## MgSc2O4 [Fd-3m]
hybrid DFT (HSE06) results
calculated smallest direct band-gap energy Eg,dir: 5.72 eV

## Ge2NbOF7 [Pc]
r2SCAN+rVV10 results
E_form: -2.63 eV/atom

## Zr2S [Amm2, no. 38]
a learned potential, on a structure that the potential relaxed and DFT didn't results
MLIP-relaxed volume (no DFT relaxation): 19.63 Å³ per atom
E_f (MLIP energy and geometry, not DFT-relaxed): -1.119 eV/atom
energy relative to competing phases from a machine-learning potential, on a geometry optimized with the potential but not with DFT: 147 meV/atom

## FeRh2Zn [P4/mmm]
DFT (r2SCAN) results
D_calc: 10.20 g cm⁻³
E_hull (compound itself excluded from the hull): -15 meV/atom
E_coh: 4.65 eV/atom
total DOS at the Fermi energy: 0.22 per eV per atom

## (001)-oriented TlScO4H2 surface [Pm, no. 6]
r2SCAN+rVV10 results
remark: may be polar
surface energy: 0.61 J m⁻²

## PtCdO3 [R-3, no. 148]
hybrid DFT (HSE06) results
calculated energy band gap: 2.82 eV

## (001)-oriented HfMgGdRb3O6 surface [C2, no. 5]
DFT (r2SCAN) results
remark: may be polar
surface energy: 2.01 J m⁻²

## W8Ti2CsSi20N40 [Pm, no. 6]
DFT (r2SCAN) results
atomic volume: 13.3 Å³ per atom

## Mn3Ti2N5 [I4/mmm], neutral N vacancy
DFT (r2SCAN) results
vacancy-induced change in total magnetic moment: 0.26 Bohr magnetons

## ordered ZnTe0.125Se0.5S0.375 [P3m1, no. 156]
DFT (r2SCAN) results
atomic volume: 22.2 Å³ per atom

## In7AlP8 [F-43m]
r2SCAN+rVV10 results
atomic volume: 24.8 Å³ per atom

## V2ThLa2N6 [I4/mmm, no. 139]
DFT (PBEsol) results
E_form: -1.53 eV/atom

## InZn2AsSe2 [Pmn21, no. 31]
r2SCAN+rVV10 results
E_form: -0.65 eV/atom

## V2Cu5NaO12 [Pn-3, no. 201]
DFT (r2SCAN) results
remark: the magnetic order is undecided
maximum magnetic moment on an individual atom: 0.83 Bohr magnetons
magnetic polarization J: 0.12 T
spin polarization ratio at the Fermi energy (absolute value): 100 %
energetic preference for ferromagnetism over the lowest-lying alternative ordering: 0.0 meV per magnetic atom

## Ti3BO [Cmcm], (011) surface
DFT (r2SCAN) results
surface energy: 2.20 J m⁻²

## PdLu2 [I4/mmm, no. 139]
DFT (r2SCAN) results
atomic volume: 23.6 Å³ per atom

## CoNi4Sb4Te [Cmcm]
DFT (r2SCAN) results
atomic volume: 17.3 Å³ per atom

## Al3CuPN5 [P21, no. 4]
DFT (r2SCAN) results
magnetic moment per atom: 0.00 μ_B/atom

## (110)-oriented Ir4BaSb12 surface [Im-3, no. 204]
r2SCAN+rVV10 results
surface energy: 0.92 J m⁻²

## LaAsTe [P4/nmm, no. 129]
r2SCAN+rVV10 results
calculated energy band gap: 0.00 eV

## BeCN2 [P-1, no. 2]
hybrid DFT (HSE06) results
calculated smallest direct band-gap energy Eg,dir: 3.73 eV

## MoB2O6 [P2/c, no. 13]
DFT (r2SCAN) results
B0: 34 GPa

## Sc6WN8 [Fm-3m]
DFT (LDA) results
calculated energy band gap: 0.22 eV

## Na2TiAs2 [Ibam]
r2SCAN+rVV10 results
magnetic moment per atom: 0.00 μ_B/atom

## NiCaSb [P-6m2, no. 187], nonmagnetic calculation
DFT (r2SCAN) results
E_form: -0.70 eV/atom

## NiCoSi [Pmc21, no. 26]
DFT (r2SCAN) results
maximum magnetic moment on an individual atom: 1.13 Bohr magnetons
magnetic polarization J: 0.00 T
spin polarization ratio at the Fermi energy (absolute value): 0.00 %
energetic preference for ferromagnetism over the lowest-lying alternative ordering: -7 meV per magnetic atom

## SnCaS2 [P21/m, no. 11]
HSE06+D3 results
atomic volume: 22.6 Å³ per atom

## ordered Ge0.125Si0.875C [R3m, no. 160]
DFT (r2SCAN) results
atomic volume: 10.7 Å³ per atom

## Pd3CuCsSe4 [P3m1, no. 156]
DD-RSH-CAM with spin-orbit coupling results
offset of the lowest direct gap above the band gap calculated with DD-RSH-CAM: 0.00 eV

## (10-17)-oriented CuLu2LiSe4 surface [R3m, no. 160]
r2SCAN+rVV10 results
surface energy: 0.63 J m⁻²

## Al2IrSc [Fm-3m, no. 225]
r2SCAN+rVV10 results
elastic shear modulus: 57 GPa
elastic modulus (E): 153 GPa

## ordered Hg0.75Zn0.25F [P21/c, no. 14]
r2SCAN+rVV10 results
D_calc: 9.52 g cm⁻³
E_hull (compound itself excluded from the hull): 18 meV/atom
E_coh: 2.59 eV/atom